Task: estimate the r2SCAN+U+rVV10 result for BiMnF₆ [No. 4].
Answer: energy of formation -2.67 eV per atom

Q: What does optB86b-vdW give for As2TeS2 [C2/c]?
A: The energy of formation is -0.01 eV per atom.